DFT results

* ordered Si0.3Ge0.7 in R3m, V_Si^0 (site 3 of 3), supercell of 40 atoms, under silicon-rich conditions: SevenNet-0 (machine-learned potential) formation energy 1.1 eV
* WMoSSe3 in P3m1, V_Se^0 (site 1 of 3), 24-atom cell, μ_i = μ_i(pure element): rev-vdW-DF2 formation energy 2.9 eV
* AlF3 (aluminum trifluoride) in Pm-3m, V_F^0, supercell of 32 atoms, under aluminum-rich conditions: DFT (LDA) formation energy 2.3 eV
* TaWS2Se2 in P3m1, W_Ta^0, 24-atom cell, μ_i = μ_i(pure element): DFT (PBE) (remark: doubtful: it includes the strain energy of another functional's geometry) formation energy 0.7 eV
* TiReGe in P31m, Ge_Ti^0, 27-atom cell, μ_i = μ_i(pure element): DFT (PBE) formation energy 3.4 eV
* La2SSe2 in P-6m2, S_Se^0, 35-atom cell, μ_i = μ_i(pure element): DFT (PBE) formation energy -0.1 eV
* CdZnSSe in P3m1, S_i^0, 36-atom cell, μ_i = μ_i(pure element): PET-MAD-S 1.6+D3(BJ) (machine-learned potential) formation energy 0.8 eV
* nevskite (BiSe) in P-3m1, neutral H interstitial, 36-atom cell, Bi-rich: optB88-vdW (remark: doubtful: it includes the strain energy of another functional's geometry) formation energy 1.3 eV
* delafossite CuRhO2 in R-3m, neutral Cu vacancy, under +3% of biaxial strain in the (0001) plane, 28-atom cell, from the pure elements: DFT (PBE) (remark: doubtful: it includes the strain energy of another functional's geometry) formation energy 0.4 eV
* PtCoO2 delafossite, V_Co^0, 28-atom cell, μ_i = μ_i(pure element): DFT (PBEsol) (remark: doubtful) formation energy 2.5 eV
* BiSb3Te6 in Cm, V_Te^0 (site 2 of 6), 30-atom cell, μ_i = μ_i(pure element): PBE+D3(BJ) formation energy 1.6 eV
* ZrTa4C5 in C2/m, V_Ta^0 (site 2 of 2), 30-atom cell, μ_i = μ_i(pure element): DFT (PBE) formation energy 5.5 eV
* ScCu2N2Cl in P-6m2, Cl_N^0, 24-atom cell, μ_i = μ_i(pure element): PET-OMat-S (machine-learned potential) formation energy -2.0 eV
* GaAl5P6 in Cm, Ga_Al^0 (site 1 of 5), 36-atom cell, μ_i = μ_i(pure element): PET-OMat-S (machine-learned potential) formation energy 0.4 eV
* Ta2Nb3CN4 in Cm, H_i^0, 30-atom cell, μ_i = μ_i(pure element): PW91 (remark: doubtful: it includes the strain energy of another functional's geometry) formation energy 0.2 eV
* BaZnBO3F in P-6, V_F^0, 28-atom cell, μ_i = μ_i(pure element): DFT (PBE) formation energy 5.4 eV
* Ta2O5 in Pbam, neutral O vacancy (site 3 of 3), 28-atom cell, O-rich: DFT (PBEsol) (remark: doubtful: it includes the strain energy of another functional's geometry) formation energy 6.3 eV
* ordered Ta0.5Nb0.5C in R-3m, V_Ta^0, 28-atom cell, μ_i = μ_i(pure element): MACE-MPA-0 (machine-learned potential) formation energy 4.3 eV
* MgCuSb in I-4m2, Cu_Sb^0, biaxially strained by -1.5% in the (001) plane, supercell of 24 atoms, pure-element chemical potentials: MACE-MPA-0 (machine-learned potential) formation energy 1.3 eV
* AlCu in P4/mmm, Cu_Al^0, supercell of 32 atoms, under copper-rich conditions: revPBE (remark: doubtful: it includes the strain energy of another functional's geometry) formation energy -0.8 eV
* LuGa3 in Pm-3m, neutral Ga vacancy, 32-atom cell, Ga-rich: DFT (PBEsol) (remark: doubtful) formation energy 1.2 eV
* CuPt-ordered InP0.5As0.5, As_P^0, 28-atom cell, μ_i = μ_i(pure element): DFT (r2SCAN) formation energy -0.1 eV
* SrCu5 in P6/mmm, V_Cu^0 (6-fold site), (0001) biaxial strain ε = +3%, 36-atom cell, Sr-rich limit: MACE-MPA-0 (machine-learned potential) formation energy 0.7 eV
* Ta4C3 in R3m, O_i^0, supercell of 28 atoms, under carbon-rich conditions: DFT (PBE) formation energy -2.3 eV
* LiTi3Se6 in P-3m1, V_Se^0 (site 1 of 3), 30-atom cell, μ_i = μ_i(pure element): PBE+D3(BJ) formation energy 3.0 eV
* CSi3 in P3m1, V_C^0, supercell of 36 atoms, under carbon-rich conditions: DFT (PBEsol) formation energy -2.2 eV
* FeNiB2 in Amm2, Fe_Ni^0, 24-atom cell, μ_i = μ_i(pure element): DFT (PBEsol) formation energy -0.4 eV
* Ga2CO in P3m1, V_C^0, 36-atom cell, μ_i = μ_i(pure element): MS2 (remark: doubtful: it includes the strain energy of another functional's geometry) formation energy -0.5 eV
* VSi2 (vanadium disilicide) in P3112, neutral vanadium antisite on the silicon site, supercell of 27 atoms, under silicon-rich conditions: DFT (r2SCAN) formation energy 2.4 eV
* ordered Mg0.75Zn0.25O in Cmmm, V_Mg^0 (site 1 of 2), 32-atom cell, μ_i = μ_i(pure element): DFT (r2SCAN) (remark: doubtful: it includes the strain energy of another functional's geometry) formation energy 8.7 eV
* ScInN2 in R-3m, neutral In vacancy, 28-atom cell, from the pure elements: DFT (r2SCAN) formation energy 5.2 eV
* WVS4 in P-6m2, Li_i^0, 24-atom cell, μ_i = μ_i(pure element): rev-vdW-DF2 (remark: doubtful: the cells may differ in a second way, such as a distortion that only some of them made, so their differences needn't come from the stated change) formation energy -2.0 eV